Calculated properties

B3LYP-D4/C-PCM gives the intermediate in the aqueous cleavage of the W-N bond of WO2(OH)-NHWO2OH (a cluster model of the oxidised surface of a nitride of W) by HF2⁻ (3 further explicit waters, etchant at 1 mol/L, a path on which the metal first binds the new group; at this point: with the bond whole and a new group other than water on the metal) a distance between the central W and the leaving N of 2.200 angstrom, a length of the new W-F bond of 2.009 angstrom and an angle between the newly formed bond and the leaving-group bond of 78 degrees.